- an isolated pair of neutral Pd and W atoms, lowest electronic state found, relative to the separate atoms: scalar-relativistic MP2 (remark: not checked against measurements) interaction energy (0.4 Å apart) 7668.9 eV, interaction energy (0.45 Å apart) 5301.9 eV, interaction energy (0.5 Å apart) 3737.0 eV, interaction energy (0.6 Å apart) 2005.3 eV, interaction energy (0.7 Å apart) 1142.8 eV, interaction energy (0.8 Å apart) 663.1 eV
- isolated He⁰–Ir⁰ atom pair, pair energy minus the sum of the isolated-atom energies, lowest state found: scalar-relativistic CCSD(T) (remark: not checked against measurements; lacks spin-orbit coupling, which matters here) interaction energy (0.6 Å apart) 140.4 eV, interaction energy (0.7 Å apart) 80.63 eV, interaction energy (0.8 Å apart) 47.40 eV, interaction energy (0.9 Å apart) 28.00 eV, interaction energy (1 Å apart) 16.42 eV, interaction energy (1.1 Å apart) 9.527 eV
- isolated Li⁰–Xe⁰ atom pair, pair energy minus the sum of the isolated-atom energies, lowest state found: scalar-relativistic ωB97M-V (remark: not checked against measurements) interaction energy (0.1 Å apart) 10757.5 eV, interaction energy (0.125 Å apart) 7446.0 eV, interaction energy (0.15 Å apart) 5449.8 eV, interaction energy (0.2 Å apart) 3235.6 eV, interaction energy (0.25 Å apart) 2055.2 eV, interaction energy (0.3 Å apart) 1366.2 eV
- an isolated pair of neutral K and Rb atoms, lowest electronic state found, relative to the separate atoms: scalar-relativistic r²SCAN (remark: not checked against measurements) interaction energy (0.6 Å apart) 750.1 eV, interaction energy (0.7 Å apart) 473.1 eV, interaction energy (0.8 Å apart) 313.5 eV, interaction energy (0.9 Å apart) 211.3 eV, interaction energy (1 Å apart) 142.8 eV, interaction energy (1.1 Å apart) 99.18 eV
- isolated Al⁰–Kr⁰ atom pair, pair energy minus the sum of the isolated-atom energies, lowest state found: scalar-relativistic PBE0 (remark: not checked against measurements) interaction energy (1.8 Å apart) 5.625 eV, interaction energy (2 Å apart) 2.875 eV, interaction energy (2.2 Å apart) 1.500 eV, interaction energy (2.4 Å apart) 0.781 eV, interaction energy (2.6 Å apart) 0.396 eV, interaction energy (2.8 Å apart) 0.188 eV
- isolated He⁰–Kr⁰ atom pair, pair energy minus the sum of the isolated-atom energies, lowest state found: scalar-relativistic Hartree-Fock (remark: the same calculation in r2SCAN missed its lab check on noble gases' repulsion below 80 eV) interaction energy (2.2 Å apart) 0.557 eV, interaction energy (2.4 Å apart) 0.276 eV, interaction energy (2.6 Å apart) 0.135 eV, interaction energy (2.8 Å apart) 0.066 eV, interaction energy (3 Å apart) 0.032 eV
- isolated Zr⁰–Tl⁰ atom pair, pair energy minus the sum of the isolated-atom energies, lowest state found: scalar-relativistic MP2 (remark: not checked against measurements; lacks spin-orbit coupling, which matters here) interaction energy (1.1 Å apart) 181.0 eV, interaction energy (1.2 Å apart) 119.9 eV, interaction energy (1.3 Å apart) 80.66 eV, interaction energy (1.4 Å apart) 54.76 eV, interaction energy (1.5 Å apart) 37.40 eV, interaction energy (1.6 Å apart) 25.50 eV
- isolated Al⁰–Cs⁰ atom pair, pair energy minus the sum of the isolated-atom energies, lowest state found: scalar-relativistic r²SCAN (remark: not checked against measurements) interaction energy (1.2 Å apart) 70.84 eV, interaction energy (1.3 Å apart) 51.00 eV, interaction energy (1.4 Å apart) 36.49 eV, interaction energy (1.5 Å apart) 25.95 eV, interaction energy (1.6 Å apart) 18.37 eV, interaction energy (1.8 Å apart) 9.131 eV
- isolated Mo⁰–Pb⁰ atom pair, pair energy minus the sum of the isolated-atom energies, lowest state found: scalar-relativistic MP2 (remark: not checked against measurements; lacks spin-orbit coupling, which matters here) interaction energy (1.1 Å apart) 190.2 eV, interaction energy (1.2 Å apart) 126.2 eV, interaction energy (1.3 Å apart) 84.48 eV, interaction energy (1.4 Å apart) 56.78 eV, interaction energy (1.5 Å apart) 38.48 eV, interaction energy (1.6 Å apart) 25.77 eV
- single gas-phase pair of neutral Se atoms, pair energy minus the sum of the isolated-atom energies, lowest state found: scalar-relativistic ωB97M-V (remark: not checked against measurements) interaction energy (0.25 Å apart) 11680.0 eV, interaction energy (0.3 Å apart) 7526.8 eV, interaction energy (0.35 Å apart) 5027.5 eV, interaction energy (0.4 Å apart) 3517.3 eV, interaction energy (0.45 Å apart) 2509.4 eV, interaction energy (0.5 Å apart) 1832.2 eV
- isolated Mo⁰–Ba⁰ atom pair, pair energy minus the sum of the isolated-atom energies, lowest state found: scalar-relativistic Hartree-Fock (remark: not checked against measurements) interaction energy (1.4 Å apart) 57.53 eV, interaction energy (1.5 Å apart) 38.85 eV, interaction energy (1.6 Å apart) 26.51 eV, interaction energy (1.8 Å apart) 12.96 eV, interaction energy (2 Å apart) 7.045 eV, interaction energy (2.2 Å apart) 4.217 eV
- an isolated pair of neutral He and Hf atoms, lowest electronic state found, relative to the separate atoms: scalar-relativistic PBE0 (remark: not checked against measurements; lacks spin-orbit coupling, which matters here) interaction energy (3.25 Å apart) 0.050 eV
- isolated F⁰–Sb⁰ atom pair, pair energy minus the sum of the isolated-atom energies, lowest state found: scalar-relativistic ωB97M-V (remark: not checked against measurements) interaction energy (0.5 Å apart) 915.7 eV, interaction energy (0.6 Å apart) 514.3 eV, interaction energy (0.7 Å apart) 306.3 eV, interaction energy (0.8 Å apart) 192.0 eV, interaction energy (0.9 Å apart) 123.0 eV, interaction energy (1 Å apart) 74.85 eV
- an isolated pair of neutral Al and Mn atoms, lowest electronic state found, relative to the separate atoms: scalar-relativistic CCSD(T) (remark: not checked against measurements; less sure, as one determinant describes the pair poorly) interaction energy (0.8 Å apart) 159.6 eV, interaction energy (1.1 Å apart) 39.73 eV
- isolated Nb⁰–Lu⁰ atom pair, pair energy minus the sum of the isolated-atom energies, lowest state found: scalar-relativistic LDA (remark: not checked against measurements) interaction energy (1.4 Å apart) 28.36 eV, interaction energy (1.5 Å apart) 15.98 eV, interaction energy (1.6 Å apart) 8.208 eV, interaction energy (1.8 Å apart) 0.667 eV, interaction energy (2 Å apart) -2.002 eV, interaction energy (2.2 Å apart) -2.852 eV
- isolated Zr⁰–Pb⁰ atom pair, pair energy minus the sum of the isolated-atom energies, lowest state found: scalar-relativistic r²SCAN (remark: not checked against measurements) interaction energy (0.35 Å apart) 11001.9 eV, interaction energy (0.4 Å apart) 7579.6 eV, interaction energy (0.45 Å apart) 5305.8 eV, interaction energy (0.5 Å apart) 3797.7 eV, interaction energy (0.6 Å apart) 2095.9 eV, interaction energy (0.7 Å apart) 1232.6 eV
- isolated Nb⁰–Xe⁰ atom pair, pair energy minus the sum of the isolated-atom energies, lowest state found: scalar-relativistic MP2 (remark: not checked against measurements) interaction energy (2.4 Å apart) 0.822 eV, interaction energy (2.6 Å apart) 0.171 eV, interaction energy (2.8 Å apart) -0.069 eV, interaction energy (3 Å apart) -0.135 eV
- isolated P⁰–Rh⁰ atom pair, pair energy minus the sum of the isolated-atom energies, lowest state found: scalar-relativistic r²SCAN (remark: not checked against measurements) interaction energy (1.8 Å apart) -2.518 eV, interaction energy (2 Å apart) -3.126 eV
- isolated He⁰–Zn⁰ atom pair, pair energy minus the sum of the isolated-atom energies, lowest state found: scalar-relativistic LDA (remark: not checked against measurements) interaction energy (2 Å apart) 0.451 eV, interaction energy (2.2 Å apart) 0.238 eV, interaction energy (2.4 Å apart) 0.117 eV, interaction energy (2.6 Å apart) 0.050 eV, interaction energy (2.8 Å apart) 0.015 eV, interaction energy (3 Å apart) -0.001 eV
- an isolated pair of neutral Rb and Os atoms, lowest electronic state found, relative to the separate atoms: scalar-relativistic Hartree-Fock (remark: not checked against measurements; lacks spin-orbit coupling, which matters here) interaction energy (1.1 Å apart) 150.1 eV, interaction energy (1.2 Å apart) 97.44 eV, interaction energy (1.3 Å apart) 64.39 eV, interaction energy (1.4 Å apart) 43.22 eV, interaction energy (1.5 Å apart) 29.06 eV, interaction energy (1.6 Å apart) 19.76 eV
- isolated Ca⁰–La⁰ atom pair, pair energy minus the sum of the isolated-atom energies, lowest state found: scalar-relativistic r²SCAN (remark: not checked against measurements) interaction energy (0.6 Å apart) 1039.6 eV, interaction energy (0.7 Å apart) 617.8 eV, interaction energy (0.8 Å apart) 393.0 eV, interaction energy (0.9 Å apart) 262.0 eV
- isolated Ar⁰–Tl⁰ atom pair, pair energy minus the sum of the isolated-atom energies, lowest state found: scalar-relativistic CCSD(T) (remark: not checked against measurements; lacks spin-orbit coupling, which matters here) interaction energy (1 Å apart) 173.4 eV, interaction energy (1.1 Å apart) 116.5 eV, interaction energy (1.2 Å apart) 79.71 eV, interaction energy (1.3 Å apart) 55.15 eV, interaction energy (1.4 Å apart) 38.43 eV, interaction energy (1.5 Å apart) 26.92 eV
- isolated C⁰–Ga⁰ atom pair, pair energy minus the sum of the isolated-atom energies, lowest state found: scalar-relativistic ωB97M-V (remark: not checked against measurements) interaction energy (0.9 Å apart) 46.40 eV, interaction energy (1 Å apart) 29.17 eV, interaction energy (1.1 Å apart) 17.80 eV, interaction energy (1.2 Å apart) 10.26 eV, interaction energy (1.3 Å apart) 5.340 eV, interaction energy (1.4 Å apart) 2.215 eV
- isolated S⁰–Tc⁰ atom pair, pair energy minus the sum of the isolated-atom energies, lowest state found: scalar-relativistic LDA (remark: not checked against measurements) interaction energy (0.6 Å apart) 722.0 eV, interaction energy (0.7 Å apart) 439.4 eV, interaction energy (0.8 Å apart) 273.2 eV, interaction energy (0.9 Å apart) 167.7 eV, interaction energy (1 Å apart) 101.2 eV, interaction energy (1.1 Å apart) 61.34 eV
- isolated Ca⁰–Ba⁰ atom pair, pair energy minus the sum of the isolated-atom energies, lowest state found: scalar-relativistic MP2 (remark: not checked against measurements) interaction energy (0.4 Å apart) 3463.6 eV, interaction energy (0.45 Å apart) 2531.4 eV, interaction energy (0.5 Å apart) 1884.2 eV, interaction energy (0.7 Å apart) 638.4 eV, interaction energy (0.8 Å apart) 412.3 eV, interaction energy (0.9 Å apart) 279.4 eV
- an isolated pair of neutral Fe and Nb atoms, lowest electronic state found, relative to the separate atoms: scalar-relativistic CCSD(T) (remark: not checked against measurements) interaction energy (0.3 Å apart) 7082.3 eV, interaction energy (0.35 Å apart) 4715.8 eV, interaction energy (0.4 Å apart) 3285.0 eV, interaction energy (0.45 Å apart) 2352.6 eV, interaction energy (0.5 Å apart) 1716.8 eV, interaction energy (0.6 Å apart) 965.9 eV
- isolated Mn⁰–Ga⁰ atom pair, pair energy minus the sum of the isolated-atom energies, lowest state found: scalar-relativistic Hartree-Fock (remark: not checked against measurements) interaction energy (1.2 Å apart) 44.30 eV, interaction energy (1.3 Å apart) 29.44 eV, interaction energy (1.4 Å apart) 20.01 eV, interaction energy (1.5 Å apart) 13.85 eV, interaction energy (1.6 Å apart) 9.722 eV, interaction energy (1.8 Å apart) 4.945 eV
- isolated Ne⁰–Zn⁰ atom pair, pair energy minus the sum of the isolated-atom energies, lowest state found: scalar-relativistic MP2 (remark: not checked against measurements) interaction energy (1 Å apart) 47.97 eV, interaction energy (1.1 Å apart) 29.34 eV, interaction energy (1.2 Å apart) 18.25 eV, interaction energy (1.3 Å apart) 11.63 eV, interaction energy (1.4 Å apart) 7.618 eV, interaction energy (1.5 Å apart) 5.146 eV
- isolated Be⁰–V⁰ atom pair, pair energy minus the sum of the isolated-atom energies, lowest state found: scalar-relativistic MP2 (remark: not checked against measurements) interaction energy (0.7 Å apart) 86.35 eV, interaction energy (0.8 Å apart) 50.92 eV, interaction energy (0.9 Å apart) 30.18 eV, interaction energy (1 Å apart) 18.42 eV, interaction energy (1.1 Å apart) 11.93 eV, interaction energy (1.3 Å apart) 5.753 eV
- an isolated pair of neutral S and Lu atoms, lowest electronic state found, relative to the separate atoms: scalar-relativistic LDA (remark: not checked against measurements) interaction energy (0.6 Å apart) 851.2 eV, interaction energy (0.7 Å apart) 496.6 eV, interaction energy (0.8 Å apart) 305.2 eV, interaction energy (0.9 Å apart) 189.8 eV, interaction energy (1 Å apart) 118.0 eV, interaction energy (1.1 Å apart) 73.90 eV
- isolated V⁰–Tc⁰ atom pair, pair energy minus the sum of the isolated-atom energies, lowest state found: scalar-relativistic ωB97M-V (remark: not checked against measurements) interaction energy (1.2 Å apart) 28.40 eV, interaction energy (1.3 Å apart) 13.83 eV, interaction energy (1.4 Å apart) 5.454 eV, interaction energy (1.5 Å apart) 0.970 eV, interaction energy (1.6 Å apart) -1.122 eV
- isolated Sb⁰–Pt⁰ atom pair, pair energy minus the sum of the isolated-atom energies, lowest state found: scalar-relativistic PBE0 (remark: not checked against measurements; lacks spin-orbit coupling, which matters here) interaction energy (2 Å apart) -0.863 eV, interaction energy (2.2 Å apart) -2.730 eV